Simulation summary

Ba2In(010) surface (Pnma), 11.7 Å slab by r²SCAN -> E_vac − E_F 2.51 eV